Simulation summary

## HZO in Pc, Al_Zr–H_i, polar orthorhombic phase, alternating Hf and Zr (001) layers, charge state -2, C1 symmetry
RPBE at r2SCAN's lattice results
bond length H-Hf (at the defect, 96-site cell, one k-point): 1.996 Å

## α-aluminium oxide in R-3c, Hf_Al–H_i, q = 0, point group C3
r2SCAN results
bond length H-Hf (at the defect): 1.725 Å
net spin moment: 0 μB

## hafnium orthosilicate in I4_1/amd, Va_O–H_i, q = -1, point group C1
r2SCAN results
bond length H-Hf (the shortest at the defect): 1.919 Å
net spin moment: 0 μB